Calculated properties

A C atom (in C9H23HfN3; bonded to H, N and C) of the adsorbed product of the step O-Hf(NEtMe)3* + O → O-Hf(NEtMe)2(NMeCHMe)* + OH (earlier: Hf(NEtMe)4 binds at O-H and loses NEtMe as HNEtMe) on surface-hydroxylated m-HfO2(-111) (2.3 OH_t and 2.3 OH_br per nm²) (0.76 nm⁻² coverage) was studied in r2SCAN+rVV10 (remark: the product may have lower forms), where its interatomic distance between bonded C and H atoms equals 1.08 angstrom, its interatomic distance between bonded C and N atoms equals 1.37 angstrom, its bond length d(C-C) equals 1.49 angstrom and its height above the topmost non-hydrogen atom of the adsorbate-free surface equals 4.0 angstrom.
A C atom (bonded to H and 2 C) of intact adsorbed acetylacetone (enol) on bare amorphous Al2O3 substrate (0.90 nm⁻² coverage) was studied in r2SCAN+rVV10 (remark: one small patch, and a learned potential made the glass; at best metastable, as a reacted form is lower), where its interatomic distance between bonded C and H atoms equals 1.08 angstrom, its smallest bond length d(C–C) equals 1.35 angstrom, its maximum C–C bond length equals 1.49 angstrom and its height above the topmost non-hydrogen atom of the adsorbate-free surface equals 2.5 angstrom.